Simulation summary

Task: estimate the HSE06 with independent particles result for Li3LaAt6 in No. 12 (wavelength: 193).
Answer: absorption coefficient α at λ = 193 nm from the HSE06 band structure 101.52 per μm, electronic dielectric constant ε∞ (HSE06, IPA) 4.75 and constringence from HSE06 hybrid-functional bands 14.5

Task: estimate the r2SCAN+rVV10, from the optical spectrum result for AgCuZnAlSe4 in No. 82.
Answer: free-carrier plasma frequency ωp 2.22 eV

Task: estimate the a fit to the RPA's screening (on r2SCAN's bands) result for ZnBe3Se4 in No. 115.
Answer: inverse screening radius 1.26 Å⁻¹

Task: estimate the r2SCAN+D4 result for tetragonal scheelite BiVO4.
Answer: net magnetic moment μ 0.0 μB/atom